r²SCAN+rVV10 gives a ferroelectric Pca2_1 Hf0.5Zr0.5O2(111) film sandwiched between Ru(0001) electrodes under short-circuit conditions (6 cation planes thick, ordered alloy, hcp Ru strained to fit the film, abrupt single-domain model, polarization counted from cubic fluorite, with 1/2 O removed and 1/2 N added for each outermost cation at its top interface, polarized away from the top interface) (remark: not checked against measurements; includes any change in the interface's reconstruction) an energy change from the stoichiometric interface (relative to O2 and N2 at 0 K, uncorrected) of 2.38 eV per O replaced.

r²SCAN+rVV10 predicts that a shorted capacitor of polar (Pca21) Hf0.5Zr0.5O2 (001) between Mo(110) electrodes (8 cation planes thick, ordered alloy, bcc Mo strained to fit the film, abrupt single-domain model, polarization counted from cubic fluorite, with 1/2 O removed and 1/2 N added for each outermost cation at its top interface, polarized away from the top interface) (remark: not checked against measurements; includes any change in the interface's reconstruction) has an energy change from the stoichiometric interface (relative to O2 and N2 at 0 K, uncorrected) of 2.22 eV per O replaced.

PBEsol with a finer k-mesh on r²SCAN+rVV10 geometries gives a shorted capacitor of polar (Pca21) Hf0.5Zr0.5O2 (001) between W(110) electrodes (8 cation planes thick, ordered alloy, bcc W strained to fit the film, abrupt single-domain model, polarization counted from cubic fluorite, with 1/2 O removed and 1/2 F added for each outermost cation at its top interface, polarized away from the top interface) (remark: not checked against measurements; includes any change in the interface's reconstruction) an energy change from the stoichiometric interface (relative to O2 and F2 at 0 K, uncorrected) of 0.65 eV per O replaced.